At the WC level, CoGe₂NiSi₂ (space group R3m) (at a pressure of 5 GPa) shows a density of states within about 0.2 eV of the Fermi energy of 0.202 states/eV per atom.
According to rMS-RPBEl, WVS2Se2 (space group P-6m2) has a density of states within about 0.2 eV of the Fermi energy of 0.277 states/eV per atom, a spin polarisation near the Fermi level of -51.00 % and a highest spin moment of any atom of 0.971 μ_B.
At the rev-vdW-DF2 level, Hf₂NbSe₃Te₃ (space group P3m1) ((0001) in-plane biaxial strain of -2%) shows a density of states within about 0.2 eV of the Fermi energy of 0.473 states/eV per atom, a ΔE vs. the undeformed cell of 7.975 meV atom⁻¹ and a direction-averaged in-plane stress σip (positive for tension) of -2.385 GPa.
At the PBEsol+D3(BJ) level, AgSn (space group P6₃/mmc) shows a density of states within about 0.2 eV of the Fermi energy of 0.368 states/eV per atom and a Fermi-surface average of vF of 11.41 10⁵ m/s.
According to HSE12, Ni₃PtSi₂ (space group P6̄m2) (at a pressure of 3 GPa) has a density of states within about 0.2 eV of the Fermi energy of 0.283 states/eV per atom.
According to BEEF-vdW, Fe₄RuTi₅ (space group P4/mmm) has a density of states within about 0.2 eV of the Fermi energy of 0.333 states/eV per atom.
According to GFN1-xTB (tight binding), GeSi6C3 (space group R3m) (at 4.5 GPa) has a density of states within about 0.2 eV of the Fermi energy of 0.356 states/eV per atom.
At the DFT-PBEsol level, As₃GaIn₃N (space group R3m) (at a pressure of 4 GPa) shows a density of states within about 0.2 eV of the Fermi energy of 0.138 states/eV per atom.